r2SCAN+rVV10 gives AuInTe₂ (I4̄2m) a mn* parallel to the (001) plane of 0.28 m₀ and an electron effective mass along [001] of 0.34 m₀.

r2SCAN meta-GGA predicts that KP₃O₈ (P3̄) has a mn* parallel to the (001) plane of 0.66 m₀ and an electron effective mass along [001] of 0.60 m₀.

r2SCAN+rVV10 predicts that C₄H₁₄Cl₂N₂ (P2₁/c) has an electron effective mass at 23° from the normal to the bc plane of 0.78 m₀, an effective mass of electrons in the [101̄] direction of 1.2 m₀ and a me*[010] of 2.0 m₀.

r2SCAN+U gives Mn₂Si₄O₁₁ (P1̄) an effective mass of electrons at an angle of 8° to the crystallographic c axis of 5.6 m₀, an electron effective mass m* along a direction tilted 14° from the reciprocal axis b* of 18 m₀ and an electron effective mass me* at 18° from a of 28 m₀.

r2SCAN meta-GGA predicts that tetragonal YOF has a mn* parallel to the (001) plane of 0.54 m₀ and an electron effective mass along [001] of 0.66 m₀.

r2SCAN+rVV10 predicts that Sr₂Br₃Cl (C2/m) has an electron effective mass at 4° from the normal to the bc plane of 0.44 m₀ and an electron effective mass perpendicular to that direction of 0.41 m₀.

r2SCAN meta-GGA predicts that Rb2TeO3 (C2/m) has an electron effective mass at 2° from the normal to the bc plane of 0.92 m₀, a me*[010] of 1.3 m₀ and an effective mass of electrons at an angle of 2° to the crystallographic c axis of 2.8 m₀.

r2SCAN meta-GGA gives MgCd₃O₄ (Cmmm) an electron mass parallel to the a-axis of 0.20 m₀, a me*[010] of 0.20 m₀ and an electron effective mass along [001] of 0.20 m₀.

r2SCAN+U predicts that Mn3Al4Cr2O12 (C2/m) has an electron effective mass along [001] of 1.6 m₀, a me*[010] of 3.5 m₀ and an electron effective mass perpendicular to the bc plane of 40 m₀.

r2SCAN meta-GGA predicts that Na₇Al₃O₈ (P1̄) has an electron effective mass m* along a direction tilted 23° from the reciprocal axis b* of 0.43 m₀, an effective electron mass at 9° to the [011] direction of 0.44 m₀ and an electron effective mass me* at 9° from a of 0.46 m₀.

r2SCAN meta-GGA gives Cs₃ScV₂O₈ (P3̄m1) a mn* parallel to the (001) plane of 1.1 m₀ and an electron effective mass along [001] of 3.6 m₀.

r2SCAN+rVV10 gives Na4MgSi2Te6 (C2) a me*[010] of 0.50 m₀, an effective electron mass at 14° to the [101] direction of 0.52 m₀ and an effective electron mass at 10° to the [101̄] direction of 2.4 m₀.

r2SCAN+rVV10 predicts that MgGa₂Se₄ (I4̄2m) has a mn* parallel to the (001) plane of 0.17 m₀ and an electron effective mass along [001] of 0.21 m₀.

r2SCAN+rVV10 predicts that C₁₃H₁₃F₂IN₂ (P1̄) has an effective electron mass at 2° to the [011̄] direction of 1.7 m₀ and an effective electron mass at 9° to the [011] direction of 25 m₀.

r2SCAN+rVV10 predicts that C₁₁H₁₁BrN₂O₂ (P2₁) has an electron mass parallel to the a-axis of 1.0 m₀, a me*[010] of 5.8 m₀ and an electron effective mass perpendicular to the ab plane of 24 m₀.

r2SCAN+rVV10 predicts that Tl₂Sr₃Cl₈ (C2/m) has a me*[010] of 0.53 m₀, an electron effective mass at 23° from c* of 0.63 m₀ and an effective mass of electrons in the [101̄] direction of 0.78 m₀.